formula, space group, method, result
BaGaF6, "R-3m, #166", r2SCAN, nearest-neighbour bond length d(Ga–F) 1.89 Å; nearest-neighbour bond length d(Ba–F) 2.74 Å
BaPtBiSb, "Cmcm, #63", r²SCAN+rVV10, nearest-neighbour bond length d(Pt–Sb) 2.62 Å; nearest-neighbour bond length d(Pt–Bi) 2.80 Å; nearest-neighbour bond length d(Ba–Bi) 3.65 Å
Ag7BiF12, "R-3, #148", r2SCAN, nearest-neighbour bond length d(Ag–F) 2.16 Å; nearest-neighbour bond length d(Bi–F) 2.27 Å
LiSr2TcN4, "P21/m, #11", r2SCAN, nearest-neighbour bond length d(Tc–N) 1.80 Å; nearest-neighbour bond length d(Li–N) 1.98 Å; nearest-neighbour bond length d(Sr–N) 2.62 Å
VWB3, "Cmcm, #63", r2SCAN, B–B nearest-neighbor distance 1.72 Å; nearest-neighbour bond length d(W–B) 2.28 Å; nearest-neighbour bond length d(V–B) 2.31 Å
C15 HfCo2, -, r2SCAN, Co–Co nearest-neighbor distance 2.44 Å; nearest-neighbour bond length d(Hf–Co) 2.86 Å
YAuAl3, Pnma, r2SCAN, nearest-neighbour bond length d(Au–Al) 2.51 Å; nearest-neighbour bond length d(Y–Al) 3.09 Å
C8H12ClNO2, "Cc, #9", r²SCAN+rVV10, nearest-neighbour bond length d(H–O) 0.98 Å; nearest-neighbour bond length d(H–N) 1.04 Å; nearest-neighbour bond length d(C–H) 1.08 Å; nearest-neighbour bond length d(C–O) 1.23 Å; C–C nearest-neighbor distance 1.38 Å; nearest-neighbour bond length d(H–Cl) 2.06 Å